{"compound": "orthorhombic BaNiSTe", "space_group": "Pmm2", "system": "pressurized to 2 GPa", "method": "DFT-PBEsol", "remark": "doubtful: the average over energy may be far from the value at the Fermi level itself, and can even change the other way", "D(E) averaged from about 0.2 eV below to about 0.2 eV above E_F [states/eV per atom]": 0.577}
{"compound": "orthorhombic HfTaNb2Si4", "space_group": "Pmmm", "method": "DFT-PBE", "D(E) averaged from about 0.2 eV below to about 0.2 eV above E_F [states/eV per atom]": 0.450}
{"compound": "tetragonal NbSiC2", "space_group": "P-4m2", "method": "optB88-vdW", "D(E) averaged from about 0.2 eV below to about 0.2 eV above E_F [states/eV per atom]": 0.703, "mean Fermi speed [10⁵ m/s]": 3.263}
{"compound": "tetragonal Sr2MnPtO6", "space_group": "P4/mmm", "method": "PW91", "D(E) averaged from about 0.2 eV below to about 0.2 eV above E_F [states/eV per atom]": 0.555, "spin polarisation of the electronic states near the Fermi level [%]": 16.66}
{"compound": "fluorite-type lutetium dihydride", "method": "DFT (r2SCAN)", "D(E) averaged from about 0.2 eV below to about 0.2 eV above E_F [states/eV per atom]": 0.182, "mean Fermi speed [10⁵ m/s]": 7.671}
{"compound": "TiSe2", "system": "sheet", "method": "rSCAN", "D(E) averaged from about 0.2 eV below to about 0.2 eV above E_F [states/eV per atom]": 0.187}
{"compound": "rhombohedral PbTi2ZrO6", "space_group": "R32", "method": "DFT-PBEsol", "D(E) averaged from about 0.2 eV below to about 0.2 eV above E_F [states/eV per atom]": 0.505, "spin polarisation of the electronic states near the Fermi level [%]": 52.82, "largest local spin magnetic moment μ_spin [μ_B]": 0.497}
{"compound": "Pd4Au3Ag", "space_group": "C2/m", "system": "+3% biaxial strain in the (100) plane", "method": "DFT-PBE", "D(E) averaged from about 0.2 eV below to about 0.2 eV above E_F [states/eV per atom]": 0.606, "mean in-plane normal stress in the tension-positive convention [GPa]": 3.786}
{"compound": "orthorhombic ordered Co2Hf0.5Zr0.5Si2", "space_group": "Cmmm", "method": "DFT (r2SCAN)", "D(E) averaged from about 0.2 eV below to about 0.2 eV above E_F [states/eV per atom]": 0.435}
{"compound": "In", "space_group": "I4/mmm", "method": "SCAN", "D(E) averaged from about 0.2 eV below to about 0.2 eV above E_F [states/eV per atom]": 0.457, "mean Fermi speed [10⁵ m/s]": 15.35}
{"compound": "Li2AuSb", "space_group": "F-43m", "method": "r2SCAN+D4", "D(E) averaged from about 0.2 eV below to about 0.2 eV above E_F [states/eV per atom]": 0.049}
{"compound": "tetragonal Zr4IrCu3", "space_group": "P4/mmm", "method": "DFT (LDA)", "D(E) averaged from about 0.2 eV below to about 0.2 eV above E_F [states/eV per atom]": 0.965}
{"compound": "orthorhombic WMoRu5Ir", "space_group": "Amm2", "system": "+3.6% shear deformation between [100] and [001]", "method": "MS2", "D(E) averaged from about 0.2 eV below to about 0.2 eV above E_F [states/eV per atom]": 0.793, "strain energy [meV/atom]": 11.18, "shear stress component [GPa]": 7.112}
{"compound": "NiAl", "space_group": "R-3m", "system": "-0.8% biaxial strain in the (0001) plane", "method": "DFT (LDA)", "D(E) averaged from about 0.2 eV below to about 0.2 eV above E_F [states/eV per atom]": 0.382, "mean Fermi speed [10⁵ m/s]": 6.442, "strain energy [meV/atom]": 1.590, "mean in-plane normal stress in the tension-positive convention [GPa]": -2.760}
{"compound": "LiIrZn2", "space_group": "Fm-3m", "method": "PBE+SOC", "D(E) averaged from about 0.2 eV below to about 0.2 eV above E_F [states/eV per atom]": 0.312, "mean Fermi speed [10⁵ m/s]": 7.750}
{"compound": "WReS4", "system": "two-dimensional crystal, uniaxial ε = +2% along the shortest lattice translation", "method": "DFT (r2SCAN)", "D(E) averaged from about 0.2 eV below to about 0.2 eV above E_F [states/eV per atom]": 0.443, "strain energy [meV/atom]": 0.559, "uniaxial stress (tension positive) [N/m]": 0.994}